Within PBEsol, AuCu4Ag in F-43m is found to have a lowest optical phonon at the zone centre (negative if imaginary) of 68.32 cm⁻¹.
Within r2SCAN, SnGe2Se6 in C2/c is found to have a lowest optical phonon at the zone centre (negative if imaginary) of 34.68 cm⁻¹, a mean electronic relative permittivity of 6.984 and a long-wavelength refractive index (mean over directions) of 2.643.
Within HSE06, Al<sub>3</sub>Cu<sub>2</sub> in P-3m1 (uniaxial strain ∥ [11-20]: -1%) is found to have a lowest optical phonon at the zone centre (negative if imaginary) of 121.9 cm⁻¹.
PbAlRe in I4mm was studied in WC, where its lowest optical phonon at the zone centre (negative if imaginary) equals 102.5 cm⁻¹.
PdFe<sub>3</sub>C in Pm-3m was studied in r2SCAN, where its lowest optical phonon at the zone centre (negative if imaginary) equals 149.2 cm⁻¹.
Within HISS, Hf<sub>2</sub>NbSiC<sub>4</sub> in P3m1 is found to have a lowest optical phonon at the zone centre (negative if imaginary) of 59.49 cm⁻¹.
HfCdN<sub>2</sub> in P3m1 was studied in HSE06, where its lowest optical phonon at the zone centre (negative if imaginary) equals 66.65 cm⁻¹.
Within r2SCAN, Zn<sub>4</sub>BeTe<sub>5</sub> in R3m is found to have a lowest optical phonon at the zone centre (negative if imaginary) of 32.67 cm⁻¹, a mean lattice thermal conductivity at 300 K of 16.14 W/(m K), a lattice thermal conductivity across the c axis at 300 K of 17.16 W/(m K) and a mean lattice thermal conductivity at 300 K with a single isotope of each element of 16.80 W/(m K).
Within r2SCAN, ZnIr2Ga in Fm-3m (on the lattice of ZnCo2Ga) is found to have a lowest optical phonon at the zone centre (negative if imaginary) of 213.4 cm⁻¹.
Within PBEsol, HgZnS2 in Pna21 (+2% biaxial strain in the (001) plane, other dimensions held) is found to have a lowest optical phonon at the zone centre (negative if imaginary) of 32.09 cm⁻¹.
Within MACE-MPA-0 (machine-learned potential), V<sub>2</sub>HfC in Cmmm is found to have a lowest optical phonon at the zone centre (negative if imaginary) of 105.1 cm⁻¹.
Within r2SCAN, RhTa<sub>5</sub> in P4/mmm (+1% (001) biaxial strain) is found to have a lowest optical phonon at the zone centre (negative if imaginary) of 69.62 cm⁻¹.
ordered In<sub>0.4</sub>Ga<sub>0.6</sub>P<sub>0.4</sub>As<sub>0.6</sub> in Imm2 (+2% (001) biaxial strain, out-of-plane dimension fixed) was studied in PBEsol, where its lowest optical phonon at the zone centre (negative if imaginary) equals 49.32 cm⁻¹.
Within PBEsol, ordered Sn<sub>0.125</sub>Ge<sub>0.25</sub>Si<sub>0.625</sub> in I-42m is found to have a lowest optical phonon at the zone centre (negative if imaginary) of 85.40 cm⁻¹.
Within MACE-MPA-0 (machine-learned potential), AlTlPAs in Cc is found to have a lowest optical phonon at the zone centre (negative if imaginary) of 53.19 cm⁻¹.
Li<sub>2</sub>Te in P6<sub>3</sub>/mmc was studied in SG4, where its lowest optical phonon at the zone centre (negative if imaginary) equals 57.04 cm⁻¹.